Compound  Case  Functional  Remark  Zn 2p binding energy relative to the average for zinc in the defect-free film [eV]
a-InGaZnO (In:Ga:Zn = 3:1:1)  Zn atom (neighbours O at 1.90, 1.91 and 1.94 Å; nearest metal In at 2.97 Å; 3.68 Å from the defect) at interstitial H (charge +1; as a hydroxyl; nearest metals Ga at 2.4 Å, In at 2.6 Å, In at 2.7 Å, Zn at 2.8 Å and In at 3.0 Å)  HSE06 ΔSCF on r²SCAN geometries  not checked against measurements; a learned potential made the glass; without the cell's charged background, about 0.2 eV higher per unit of positive charge  0.52